Simulation summary

product complex (PC) for the abstraction RuOF4(g) + H(g) → RuOF3(g) + HF(g), spin multiplicity 2 by PBE0-D3(BJ)//ωB97X-D3(BJ) (remark: not checked against measurements) -> enthalpy at 298 K with respect to the infinitely separated reactants -312.0 kJ mol⁻¹
first intermediate in the aqueous cleavage of the In-O bond of In(OH)2(H2O)-OZn(OH)(H2O)2 (a cluster model of an oxide of In, Ga, Zn or Sn, such as IGZO or ITO) by HF2⁻, 3 further explicit waters, etchant at 1 mol/L, a path on which the metal first binds the new group; at this point: with the bond whole and a new group other than water on the metal by ωB97M-V/SMD//B3LYP-D4 -> Wiberg bond index (WBI) for the In-O bond to the departing group 0.40, intrinsic atomic orbital partial charge on the central indium atom 1.59 e, partial charge on the leaving oxygen from intrinsic atomic orbital analysis -0.99 e, Wiberg bond index (WBI) for the new In-F bond 0.36
the reactant complex of the gas-phase ligand exchange SnCl2 + AlH3 → SnHCl + AlH2Cl, singlet by PBE0-D3(BJ)//ωB97X-D3(BJ) (remark: not checked against measurements) -> enthalpy at 298 K with respect to the infinitely separated reactants -30.0 kJ mol⁻¹
H interstitial near the interface of noncrystalline SiO2 on noncrystalline InGaZnO4 (model 2), z = 0.4 Å into a-SiO2 (z = 0 at interface 2), nearest bonded atoms 1 O at q = +1 and 1 Zn at q = -1, ε_F = ε_VBM of a-InGaZnO4, μ set by molecular H2 by HISS (remark: one site in one model; its depth differs with its charge; not checked against measurements) -> formation energy, charge state +1 -3.96 eV, formation energy, charge state -1 3.96 eV
theta-phase CuAl2, (112)[1-10] symmetric tilt GB, Mg on Al site, substitutional at an Al site 2.4 Å from the GB plane, one solute per 0.83 nm² by DFT-r2SCAN (remark: not checked against measurements) -> segregation energy relative to a substitutional site in bulk CuAl2 (negative = favorable segregation) -0.24 eV
an isolated pair of neutral Rb and Os atoms, lowest electronic state found, relative to the separate atoms by scalar-relativistic ωB97M-V (remark: not checked against measurements; lacks spin-orbit coupling, which matters here) -> V(r = 1.8 Å) 6.021 eV, V(r = 2 Å) 2.448 eV, V(r = 2.2 Å) 0.608 eV, V(r = 2.4 Å) -0.331 eV, V(r = 2.6 Å) -0.856 eV
gaseous SnCl3(NHtBu)⁺, doublet, cation of: (tert-butylamido)trichlorotin by ωB97X-D3(BJ) (remark: the ion is at best metastable) -> zero-point vibrational energy (ZPVE) 3.856 eV
amorphous HfO2 surface bearing 6.7 OH groups per nm², reaction O-H* + Ru(tmm)(CO)3 → O-Ru(CO)3(tmm·H)* (Ru(tmm)(CO)3 = tricarbonyl(trimethylenemethane)ruthenium) at a full inhibitor layer of aniline (bound by aniline + OH* → C6H6N* + H2O; 4.2 per nm²), less one molecule per cell,, lateral cell area 1.19 nm², under 10 Pa of gas by transition-state theory on HSE06-D3(BJ)//r2SCAN+rVV10 (remark: not checked against measurements; one patch of a glass that a learned potential made; the product can fall back, so it assumes a further step that takes 1 s; with estimated vibrations) -> log10(net TOF / s⁻¹) at 150 °C, without competing reactions -33.4, log10(net TOF / s⁻¹) at 250 °C, without competing reactions -28.1, log10(net TOF / s⁻¹) at 350 °C, without competing reactions -25.8
the Σ83 (119)[1-10] symmetric tilt grain boundary in fcc Ir by DFT-PBEsol (remark: not checked against measurements) -> separation work 4.89 J m⁻²
Ti-substituted Al0.75Sc0.25N in the rocksalt structure (cation-site occupancy: 12.5% Ti, 4.17% compensating vacancies), σ = 0, single SQS configuration, Al28Sc12Ti6N48 by r2SCAN+rVV10 -> mean q_B(Al) 2.53 e, mean q_B(Sc) 1.89 e, mean q_B(Ti) 2.08 e, mean q_B(N) -2.21 e
polar Pca2₁ phase of ZrO2 with 9.38 cat.% Ni and compensating vacancies on 4.69% of O sites, σ = 0, single SQS configuration, Zr29Ni3O61 by r2SCAN+rVV10 (remark: not checked against measurements) -> VRH bulk modulus 179 GPa, shear modulus (Voigt–Reuss–Hill average) 78 GPa
(Mg, O)-codoped rock-salt GaN with 2.08% of the cations replaced by Mg and 2.08% of the anions by O, σ = 0, single SQS configuration, Ga47MgN47O by r2SCAN+rVV10 -> average effective coordination number of O 6.0, d_mean(O), bond length 2.155 angstrom